We ran DFT-r2SCAN on a-Sc₂O₃ deposited on InGaAs₂ (remark: a learned potential made the glass; this method failed its lab check) and found that its dielectric film density is 3.718 g cm⁻³ and its high-frequency dielectric constant of the insulator is 4.258.

We ran DFT-r2SCAN on a-Al₀.₈Zn₀.₂O₁.₄ deposited on GaN (remark: a learned potential made the glass) and found that its dielectric film density is 3.286 g cm⁻³ and its high-frequency dielectric constant of the insulator is 2.785.

When amorphous Al2O3 on GaP is calculated with DFT-r2SCAN (remark: a learned potential made the glass; this method failed its lab check), the dielectric film density is 3.015 g cm⁻³ and the high-frequency dielectric constant of the insulator is 2.713.

When a-Ti₀.₇Mg₀.₃O₁.₇ deposited on 4H-SiC is calculated with DFT-r2SCAN (remark: a learned potential made the glass), the dielectric film density is 3.322 g cm⁻³ and the high-frequency dielectric constant of the insulator is 4.204.

When a-Sc₂O₃ deposited on ML WSe₂ is calculated with DFT-r2SCAN (remark: a learned potential made the glass; this method failed its lab check), the dielectric film density is 3.718 g cm⁻³ and the high-frequency dielectric constant of the insulator is 4.258.

We ran DFT-r2SCAN on a-Sc₀.₈Ga₀.₂O₁.₅ deposited on InAlAs₂ (remark: a learned potential made the glass; this method failed its lab check) and found that its dielectric film density is 3.927 g cm⁻³ and its high-frequency dielectric constant of the insulator is 4.002.

We ran DFT-r2SCAN on a-Ti₀.₇Si₀.₃O₁.₂₂N₀.₅₂ deposited on Ge (remark: a learned potential made the glass; this method failed its lab check) and found that its dielectric film density is 3.204 g cm⁻³ and its high-frequency dielectric constant of the insulator is 4.787.

We ran DFT-r2SCAN on a-Al₀.₇Er₀.₃O₁.₅ deposited on GaAs (remark: a learned potential made the glass; this method failed its lab check) and found that its dielectric film density is 5.080 g cm⁻³ and its high-frequency dielectric constant of the insulator is 3.036.

We ran DFT-r2SCAN on a-Al₀.₇Si₀.₃O₁.₆₅ deposited on GaN (remark: a learned potential made the glass) and found that its dielectric film density is 2.523 g cm⁻³ and its high-frequency dielectric constant of the insulator is 2.377.

We ran DFT-r2SCAN on amorphous Al0.9Ba0.1O1.45 on GaSb (remark: a learned potential made the glass; this method failed its lab check) and found that its dielectric film density is 3.140 g cm⁻³ and its high-frequency dielectric constant of the insulator is 2.626.

When a-Ti₀.₉Dy₀.₁O₁.₉₅ deposited on GaN is calculated with DFT-r2SCAN (remark: a learned potential made the glass), the dielectric film density is 3.939 g cm⁻³ and the high-frequency dielectric constant of the insulator is 4.611.

We ran DFT-r2SCAN on a-AlO₀.₃₃N₀.₇₈ deposited on ML MoSe₂ (remark: a learned potential made the glass; this method failed its lab check) and found that its dielectric film density is 3.034 g cm⁻³ and its high-frequency dielectric constant of the insulator is 3.930.

When amorphous Nb0.7Tm0.3O2.2 on Si is calculated with DFT-r2SCAN (remark: a learned potential made the glass; this method failed its lab check), the dielectric film density is 5.330 g cm⁻³ and the high-frequency dielectric constant of the insulator is 4.117.

When a-SrO deposited on Ge is calculated with DFT-r2SCAN (remark: a learned potential made the glass; this method failed its lab check), the dielectric film density is 4.264 g cm⁻³ and the high-frequency dielectric constant of the insulator is 3.365.

We ran DFT-r2SCAN on a-Al₀.₇Tm₀.₃O₁.₅ deposited on ML WSe₂ (remark: a learned potential made the glass; this method failed its lab check) and found that its dielectric film density is 5.060 g cm⁻³ and its high-frequency dielectric constant of the insulator is 3.001.

When a-Sr₀.₈Al₀.₂O₁.₁ deposited on GaN is calculated with DFT-r2SCAN (remark: a learned potential made the glass), the dielectric film density is 4.175 g cm⁻³ and the high-frequency dielectric constant of the insulator is 3.142.

When a-Sc₀.₈Si₀.₂O₁.₆ deposited on ML WS₂ is calculated with DFT-r2SCAN (remark: a learned potential made the glass; this method failed its lab check), the dielectric film density is 3.435 g cm⁻³ and the high-frequency dielectric constant of the insulator is 3.733.

When a-AlO₁.₀₉N₀.₂₇ deposited on GaN is calculated with DFT-r2SCAN (remark: a learned potential made the glass), the dielectric film density is 2.942 g cm⁻³ and the high-frequency dielectric constant of the insulator is 2.980.

We ran DFT-r2SCAN on a-Nb₀.₆Hf₀.₄O₁.₄N₀.₆ deposited on 4H-SiC (remark: a learned potential made the glass) and found that its dielectric film density is 6.370 g cm⁻³ and its high-frequency dielectric constant of the insulator is 5.544.

We ran DFT-r2SCAN on a-Al₀.₈Sm₀.₂O₁.₅ deposited on GaN (remark: a learned potential made the glass) and found that its dielectric film density is 4.038 g cm⁻³ and its high-frequency dielectric constant of the insulator is 2.965.

We ran DFT-r2SCAN on a-Sc₀.₇Y₀.₃O₁.₅ deposited on GaN (remark: a learned potential made the glass) and found that its dielectric film density is 4.107 g cm⁻³ and its high-frequency dielectric constant of the insulator is 4.063.